Simulation summary

DFT-HSE06 run on near-interface O interstitial in Si2N2O/Si(001), 0.6 Å into the Si from interface 2, bonded to 2 Si at charge 0, bonded to 2 Si at charge -2 (remark: one site in one model; one charge is only metastable; its rebonding leaves an atom further out short of a bond; the defect moves or rebonds away from this site; this method missed its lab check; includes rebonding) finished: charge transition level above the Si VBM for -1 → -2, at the fixed geometry of the initial charge state = 1.43 eV, ionic relaxation energy in charge state -2 after a vertical transition from charge state -1 = 1.57 eV, ΔQ (-1/-2) = 9.9 amu^½ Å
DFT-HSE06 run on interstitial H near the interface of ZrO2/SiO2 on Si(001), 1.3 Å into the amorphous SiO2 from interface 1, the upper (001) face of Si against SiO2, bonded to 1 O at charge +1, bonded to 1 Si at charge -1 (remark: one site in one model; its rebonding leaves an atom further out short of a bond; not converged with the cell's size; its depth differs with its charge; this method missed its lab check; includes rebonding) finished: charge transition level above the Si VBM for 0 → -1, at the fixed geometry of the initial charge state = 1.33 eV, ionic relaxation energy in charge state -1 after a vertical transition from charge state 0 = 0.70 eV, ΔQ (0/-1) = 12.7 amu^½ Å